MACE-MPA-0 (machine-learned potential) predicts that Nb$_{3}$O$_{8}$Ti (Immm) has a formation energy of -2.7 eV per atom.

PBEsol predicts that ordered PbZr$_{0.5}$Ti$_{0.5}$O$_{3}$ (P4/mmm) (remark: doubtful: it includes the strain energy of another functional's geometry) has a formation energy of -2.4 eV per atom.